Calculated properties

r²SCAN+U gives mullite-type Bi2Fe4O9 a surface oxygen vacancy formation energy of 2.36 eV. r²SCAN+U predicts that ZnCoFe4O8 (space group F-43m) has a surface oxygen vacancy formation energy of 3.03 eV. r²SCAN+U with 2 eV on V gives TiV3O9 (space group Cc, no. 9) (element: O, u: V 2) a surface oxygen vacancy formation energy of 1.95 eV. r²SCAN predicts that Sc2TiO5 (space group Cmcm) (element: O) has a surface oxygen vacancy formation energy of 6.12 eV. r²SCAN+U gives BaPr2NiO5 (space group Immm, no. 71) a surface oxygen vacancy formation energy of 4.99 eV. r²SCAN+U predicts that CaV4O9 (space group P4/n, no. 85) (element: O, face: (1 0 0)) has a surface oxygen vacancy formation energy of 3.38 eV. r²SCAN+U predicts that SrBi6V4O20 (space group P-1) has a surface oxygen vacancy formation energy of 3.82 eV. r²SCAN predicts that zinc gallium oxide spinel has a surface oxygen vacancy formation energy of 3.59 eV.